MgPaUO6 (P-31c); r²SCAN; electron mass m* in the basal (ab) plane 33 mₑ; me* along c 17 mₑ
CeEuO2Br2 (P4mm); r²SCAN+rVV10; electron occupation of the 4f subshell per europium atom 6.5; normalized first moment of the occupied Eu 4f projected density of states about EF -0.71 eV; electron occupation of the 2p subshell per oxygen atom 4.7; normalized first moment of the occupied O 2p projected density of states about EF -3.86 eV; electron occupation of the 4p subshell per bromine atom 5.3; normalized first moment of the occupied Br 4p projected density of states about EF -3.45 eV
monoclinic Ti₅S₈ (C2/m, #12); r²SCAN; electron occupation of the 3d subshell per titanium atom 2.7; normalized first moment of the occupied Ti 3d projected density of states about EF -3.32 eV; electron occupation of the 3p subshell per sulfur atom 4.6; normalized first moment of the occupied S 3p projected density of states about EF -4.02 eV
monoclinic C₉H₁₀ClNO₃ (Cc, #9); r²SCAN+rVV10 shifted to the HSE06 gap; refractive index n (λ → ∞) 1.74; ε∞ 3.01; real refractive index (589 nm) 1.77; double refraction at long wavelengths 0.123; birefringence at 589 nm 0.132; reciprocal dispersive power 30
Gd4Te3Se4 (C2/m); r²SCAN+rVV10; dNN(Te–Te) 2.77 Å; first-neighbor distance r(Gd–Se) 2.83 Å; first-neighbor distance r(Gd–Te) 3.11 Å
tetragonal Ni₉Zr₂Mg (P4/mmm, #123); r²SCAN; interband contribution to ε2 at 3 eV 19; interband contribution to ε2 at 5 eV 7.2
monoclinic CuAg₄Cl₇ (Cm, #8); r²SCAN+U+rVV10; zz component of the Cu electric-field-gradient tensor in its principal axis system 14.8 ×10²¹ V/m²; EFG asymmetry parameter η at the Cu site 0.05; Cu NQCC (absolute value) 78.8 MHz; highest NQR transition frequency for Cu 39.4 MHz
tetragonal NiZnCuF₆ (P4₂nm, #102); r²SCAN+U; mean Bader atomic volume of copper 8.8 Å3; mean Bader atomic volume of zinc 8.6 Å3; mean Bader atomic volume of nickel 8.8 Å3; mean Bader atomic volume of fluorine 12.5 Å3